| compound | space group | method | result |
|---|---|---|---|
| Nb2Rh5Ga | #55 | r2SCAN meta-GGA | Im ε_inter at ħω = 3 eV 38; Im ε_inter at ħω = 5 eV 10 |
| Pd3Ag4Au4 | Immm | r2SCAN meta-GGA | Im ε_inter at ħω = 0.5 eV 51; Im ε_inter at ħω = 0.75 eV 18; Im ε_inter at ħω = 1 eV 13; Im ε_inter at ħω = 1.25 eV 13; Im ε_inter at ħω = 1.5 eV 14; Im ε_inter at ħω = 2 eV 12 |